crystal, symmetry, case, functional, result, measured
ordered Hf0.5Ti0.5O2, "Pmmm, No. 47", +2% biaxial strain in the (001) plane, r2SCAN meta-GGA, lattice parameter a 3.160 Å; unit-cell edge length b 6.782 Å; lattice constant c 6.635 Å; crystal density 6.781 g cm⁻³; ⟨d_NN⟩ 2.025 Å; minimum first-shell distance around Ti 2.013 Å, unstrained Hf0.5Ti0.5O2 (Pbcn): density = 7.21 g/cm³
ordered Ga0.125Al0.875P, "R3m, No. 160", -, PET-MAD-S 1.6+D3(BJ) (machine-learned potential), cell volume per atom 20.2 Å³ per atom, -